Computed values

Within HSE06, VCl₂·2H₂O (C2/m, #12) is found to have a largest unsigned sphere-projected magnetic moment among vanadium sites of 2.24 Bohr magnetons. Cu₃In₃O₈ (P2₁/c, #14) was studied in HSE06, where its largest unsigned sphere-projected magnetic moment among copper sites equals 0.70 Bohr magnetons. Co₂IrBr₈ (P-1, #2) was studied in HSE06, where its largest unsigned sphere-projected magnetic moment among cobalt sites equals 2.66 Bohr magnetons and its largest unsigned sphere-projected magnetic moment among iridium sites equals 0.54 Bohr magnetons. Within HSE06, SrCaMnWO₆ (F-43m, #216) is found to have a largest unsigned sphere-projected magnetic moment among manganese sites of 4.14 Bohr magnetons. Within HSE06, NaLi₃MnN₃ (R-3, #148) is found to have a largest unsigned sphere-projected magnetic moment among manganese sites of 1.09 Bohr magnetons. AgMnO₃ (P4/mbm, #127) was studied in HSE06, where its largest unsigned sphere-projected magnetic moment among manganese sites equals 2.52 Bohr magnetons and its largest unsigned sphere-projected magnetic moment among silver sites equals 0.44 Bohr magnetons. Sr2FeMoO6 (C2/m) was studied in HSE06, where its largest unsigned sphere-projected magnetic moment among iron sites equals 3.99 Bohr magnetons and its largest unsigned sphere-projected magnetic moment among molybdenum sites equals 0.43 Bohr magnetons. Within HSE06, MoSb₄O₁₂ (I4/mmm, #139) is found to have a largest unsigned sphere-projected magnetic moment among molybdenum sites of 1.31 Bohr magnetons.